Task: estimate the DFT-r2SCAN result for the (20-1) surface plane of Cu$_2$In$_2$SeS$_3$ (C2).
Answer: E$_{surf}$ 0.51 J/m2

Q: What does DFT-r2SCAN give for the (201) surface plane of Y$_2$MgCu$_2$ (P4/mbm)?
A: The E$_{surf}$ is 1.12 J/m2.

Task: estimate the DFT-r2SCAN result for the (310) surface plane of K$_3$Pt$_4$In$_4$ (I-43m).
Answer: E$_{surf}$ 0.65 J/m2

Q: What does r2SCAN+rVV10 give for the (0001) surface plane of ScSbS$_3$ (R3m) (remark: may be polar)?
A: The E$_{surf}$ is 0.21 J/m2.